According to HSE, BaSrHfTiO6 (Pmmm) has a calculated band gap of 3.9 eV. According to GGA-PBE, a (110) film of TaTiRu2 (about 9 Å thick, with Ni for the outermost Ru) has a work function of 4.0 eV. According to GGA-PBE, the (100) surface of BaBiO2Br (I4mm) (4.1 Å film) has a calculated smallest direct gap of 2.765 eV. At the GGA-PBE level, a neutral Ga vacancy (next to 6 O) in Ga3NO3 (R-3m) (28-atom cell) (remark: doubtful) shows a net spin moment of the cell of 0.250 μB and a largest spin moment on one atom of 0.060 μB.